Computed values

r2SCAN run on rock-salt HfN finished: near-Fermi-level density of states (DOS, window half-width ≈ 0.2 eV) = 0.301 states/eV per atom, average band velocity magnitude at E_F = 11.02 10⁵ m/s
PBE run on HfNbC2 (P-3m1, no. 164) finished: near-Fermi-level density of states (DOS, window half-width ≈ 0.2 eV) = 0.338 states/eV per atom, average band velocity magnitude at E_F = 5.247 10⁵ m/s, intraband plasma frequency ω_p (isotropic average) = 4.540 eV, unscreened plasma energy in the basal plane = 4.816 eV, c-axis Drude plasma frequency = 3.930 eV, orientation-averaged ρλ product = 13.33 10⁻¹⁶ Ω m²
PBEsol run on Li2CuGe (F-43m) finished: near-Fermi-level density of states (DOS, window half-width ≈ 0.2 eV) = 0.255 states/eV per atom, average band velocity magnitude at E_F = 9.437 10⁵ m/s, VRH shear modulus G = 47.17 GPa, VRH Young's modulus = 114.8 GPa, elastic modulus C11 = 99.34 GPa, elastic modulus C12 = 51.52 GPa
r2SCAN run on Ag (Fm-3m), at 20 GPa finished: near-Fermi-level density of states (DOS, window half-width ≈ 0.2 eV) = 0.234 states/eV per atom, average band velocity magnitude at E_F = 15.47 10⁵ m/s, intraband plasma frequency ω_p (isotropic average) = 9.893 eV, orientation-averaged ρλ product = 7.860 10⁻¹⁶ Ω m²; vs experiment: Ag (Fm-3m) at ambient pressure: plasma energy 9.17 eV (Drude fit to measured dielectric function)
PBE run on TiTaIr2 (P4/mmm, no. 123) finished: near-Fermi-level density of states (DOS, window half-width ≈ 0.2 eV) = 0.647 states/eV per atom, average band velocity magnitude at E_F = 4.206 10⁵ m/s
LDA (VWN) run on BaRh2 (Fd-3m, no. 227), lattice parameters set to BaPt2 values finished: near-Fermi-level density of states (DOS, window half-width ≈ 0.2 eV) = 1.424 states/eV per atom
WC run on Nb2GaC MAX phase (P63/mmc, no. 194) finished: near-Fermi-level density of states (DOS, window half-width ≈ 0.2 eV) = 0.428 states/eV per atom
revPBE run on omega-Hf finished: near-Fermi-level density of states (DOS, window half-width ≈ 0.2 eV) = 0.714 states/eV per atom, average band velocity magnitude at E_F = 3.647 10⁵ m/s
PBE run on PdTe2 (P-3m1, no. 164), +0.8% equibiaxial strain in (0001) finished: near-Fermi-level density of states (DOS, window half-width ≈ 0.2 eV) = 0.469 states/eV per atom, average band velocity magnitude at E_F = 6.947 10⁵ m/s
PBEsol run on B1 HfC finished: near-Fermi-level density of states (DOS, window half-width ≈ 0.2 eV) = 0.145 states/eV per atom, intraband plasma frequency ω_p (isotropic average) = 3.549 eV, orientation-averaged ρλ product = 27.07 10⁻¹⁶ Ω m²
rev-vdW-DF2 run on hexagonal Ti3Sn finished: near-Fermi-level density of states (DOS, window half-width ≈ 0.2 eV) = 1.063 states/eV per atom
r2SCAN run on LiTlO2 (I41/amd, no. 141), lattice parameters set to LiScO2 values finished: near-Fermi-level density of states (DOS, window half-width ≈ 0.2 eV) = 0.047 states/eV per atom
r2SCAN run on SrAg2Sn2 (I4/mmm, no. 139) finished: near-Fermi-level density of states (DOS, window half-width ≈ 0.2 eV) = 0.317 states/eV per atom
PBEsol run on CaZn2Sb2 (P-3m1, no. 164), pressurized to 6 GPa finished: near-Fermi-level density of states (DOS, window half-width ≈ 0.2 eV) = 0.054 states/eV per atom, elastic modulus C11 = 119.4 GPa, elastic modulus C12 = 65.09 GPa, elastic modulus C13 = 51.25 GPa, elastic modulus C33 = 105.9 GPa, elastic modulus C44 = -12.31 GPa
LDA run on hexagonal NiSb, uniaxial strain ε = +3% along [0001] finished: near-Fermi-level density of states (DOS, window half-width ≈ 0.2 eV) = 0.443 states/eV per atom, average band velocity magnitude at E_F = 6.770 10⁵ m/s, strain energy per atom = 6.428 meV/atom, uniaxial stress (tension positive) = 4.437 GPa
PBE+D3(BJ) run on NaAlSi (P4/nmm, no. 129) finished: near-Fermi-level density of states (DOS, window half-width ≈ 0.2 eV) = 0.139 states/eV per atom